First-principles data

DFT-LDA predicts that a two-dimensional structure of ordered NiGaS$_2$Br$_{0.5}$Cl$_{1.5}$ (remark: doubtful: it includes the strain energy of another functional's geometry) has an energy of mixing from NiGaS2Br2 and NiGaS2Cl2 as such sheets of -3.527 meV/atom.
PET-OMat-S (machine-learned potential) predicts that a two-dimensional structure of ordered NiGaS$_2$Br$_{1.5}$Cl$_{0.5}$ has an energy of mixing from NiGaS2Br2 and NiGaS2Cl2 as such sheets of 4.668 meV/atom.